DFT results

Crystal, Case, Method, Remark, Binding energy E_b of the indium 3d5/2 level with respect to the vacuum level of the surface without adsorbates (calibrated to one measured line) [eV]
"fluorinated bixbyite In2O3(111), with 3.4 bridging F per nm²", "surface In atom (bonded to 4 O, and to 2 F of the adsorbate; 1.1 Å below the adsorbate-free surface's top heavy atom; one of 2 alike) beside reacted MoF6 (split into F5MoO (with O from the slab, on In) and F (on In)), coverage 0.56 per nm²", HSE06 ΔSCF on r²SCAN+rVV10 geometries, "its lab check passed, but had no case like this; its calibration, in a metal, may not carry over; other products may be lower", 450.27